{"compound": "ZnTe", "space_group": "F-43m", "system": "+2.4% biaxial strain in the (001) plane", "method": "DFT-PBE", "directionally averaged hole effective mass (harmonic mean) [m₀]": 0.161, "E(ε) − E(0) [meV atom⁻¹]": 5.915, "average in-plane stress (σ_xx + σ_yy)/2 (tensile > 0) [GPa]": 1.350, "observed": "unstrained ZnTe (F-43m): hole mass 0.68 m_e"}
{"compound": "rubidium telluride", "space_group": "P63/mmc", "system": "at p = 6 GPa", "method": "DFT-PBE", "directionally averaged hole effective mass (harmonic mean) [m₀]": 0.369}
{"compound": "stannic oxide", "space_group": "P6222", "method": "DFT (LDA)", "remark": "doubtful", "directionally averaged hole effective mass (harmonic mean) [m₀]": 3.917}
{"compound": "Tl3SbTe3", "space_group": "R3m", "system": "shear strain of +4.5% between the [1-100] and [0001] directions", "method": "GLLB-SC", "directionally averaged hole effective mass (harmonic mean) [m₀]": 0.470}